First-principles data

- Ru₂CoAl₃ [P4/nmm]: SevenNet-0 (machine-learned potential) shear modulus (Hill average) 58.86 GPa, Young's modulus (Hill average) 159.9 GPa, elastic constant C11 274.4 GPa, elastic constant C12 132.1 GPa, elastic constant C13 157.2 GPa, elastic constant C33 246.7 GPa
- TiVWMn [F4̄3m]: MACE-MPA-0 (machine-learned potential) shear modulus (Hill average) 62.68 GPa, Young's modulus (Hill average) 170.6 GPa, elastic constant C11 339.0 GPa, elastic constant C12 137.5 GPa, elastic constant C44 45.17 GPa, Poisson's ratio (Hill average) 0.361
- HfSn₄SSe₉ [Cm]: PET-MAD-S 1.6+D3(BJ) (machine-learned potential) shear modulus (Hill average) 19.13 GPa, Young's modulus (Hill average) 48.39 GPa, Poisson's ratio (Hill average) 0.265
- MgZn5GeO8 [Immm]: MACE-MPA-0 (machine-learned potential) shear modulus (Hill average) 56.28 GPa, Young's modulus (Hill average) 149.4 GPa, highest zone-centre vibration of the computed cell 551.2 cm⁻¹, energy of mixing from Mg6GeO8 and Zn6GeO8 in the Fm-3m structure -0.761 meV/atom, Poisson's ratio (Hill average) 0.328, longitudinal speed of sound in a polycrystal 6.197 km/s
- Pt₄PdAu [P4/mmm]: EAM (force field) shear modulus (Hill average) 48.05 GPa, Young's modulus (Hill average) 134.9 GPa, elastic constant C11 345.3 GPa, elastic constant C12 191.8 GPa, elastic constant C13 208.8 GPa, elastic constant C33 242.1 GPa
- K₃H₂F [Immm]: r2SCAN shear modulus (Hill average) 13.26 GPa, Young's modulus (Hill average) 32.47 GPa, Poisson's ratio (Hill average) 0.224, longitudinal speed of sound in a polycrystal 4.524 km/s, transverse speed of sound in a polycrystal 2.697 km/s, elastic Debye temperature 322.2 K
- Sb2SSe2 [Cm]: rVV10 shear modulus (Hill average) 22.60 GPa, Young's modulus (Hill average) 56.88 GPa, Poisson's ratio (Hill average) 0.259
- TaCrGe [P6̄2m]: MACE-MPA-0 (machine-learned potential) shear modulus (Hill average) 87.48 GPa, Young's modulus (Hill average) 230.5 GPa, elastic constant C11 320.2 GPa, elastic constant C12 150.5 GPa, elastic constant C13 173.4 GPa, elastic constant C33 263.5 GPa
- CdHg₃S₂Se₂ [Amm2]: PET-MAD-S 1.6 (machine-learned potential) shear modulus (Hill average) 13.43 GPa, Young's modulus (Hill average) 37.01 GPa, highest zone-centre vibration of the computed cell 260.8 cm⁻¹, Poisson's ratio (Hill average) 0.378, longitudinal speed of sound in a polycrystal 3.122 km/s, transverse speed of sound in a polycrystal 1.384 km/s
- Sr₄PSbICl [P2/m]: HSE06 shear modulus (Hill average) 13.87 GPa, Young's modulus (Hill average) 35.37 GPa, Poisson's ratio (Hill average) 0.275, longitudinal speed of sound in a polycrystal 3.408 km/s, transverse speed of sound in a polycrystal 1.899 km/s, elastic Debye temperature 190.8 K
- FeCoB₂ [P2₁/c]: PET-OMat-S (machine-learned potential) shear modulus (Hill average) 146.5 GPa, Young's modulus (Hill average) 374.9 GPa, highest zone-centre vibration of the computed cell 710.5 cm⁻¹, Poisson's ratio (Hill average) 0.279, longitudinal speed of sound in a polycrystal 8.136 km/s, transverse speed of sound in a polycrystal 4.502 km/s
- Mg8HfZr3Pb4 [I4/mmm]: PET-MAD-S 1.6 (machine-learned potential) shear modulus (Hill average) 35.98 GPa, Young's modulus (Hill average) 89.54 GPa, highest zone-centre vibration of the computed cell 279.3 cm⁻¹, energy of mixing from Mg2HfPb and Mg2ZrPb in the P4/mmm structure 0.088 meV/atom, Poisson's ratio (Hill average) 0.244, longitudinal speed of sound in a polycrystal 3.935 km/s
- Mn₃Fe₂Co₂ [R3̄m]: MACE-MPA-0 (machine-learned potential) shear modulus (Hill average) 81.79 GPa, Young's modulus (Hill average) 205.5 GPa, elastic constant C11 296.1 GPa, elastic constant C12 97.00 GPa, elastic constant C13 50.71 GPa, elastic constant C33 281.2 GPa
- AgCuAl [P2₁/m]: MACE-MPA-0 (machine-learned potential) shear modulus (Hill average) 30.40 GPa, Young's modulus (Hill average) 82.86 GPa, Poisson's ratio (Hill average) 0.363, longitudinal speed of sound in a polycrystal 4.369 km/s, transverse speed of sound in a polycrystal 2.027 km/s, elastic Debye temperature 276.6 K
- Ga3B2NP4 [R3m]: MACE-MPA-0 (machine-learned potential) shear modulus (Hill average) 42.78 GPa, Young's modulus (Hill average) 109.5 GPa, elastic constant C11 131.8 GPa, elastic constant C12 41.93 GPa, elastic constant C13 56.84 GPa, elastic constant C33 187.2 GPa
- BaAu₂Si [I4₁/amd]: PBEsol shear modulus (Hill average) 17.03 GPa, Young's modulus (Hill average) 47.11 GPa, elastic constant C11 109.6 GPa, elastic constant C12 28.64 GPa, elastic constant C13 45.98 GPa, elastic constant C33 159.1 GPa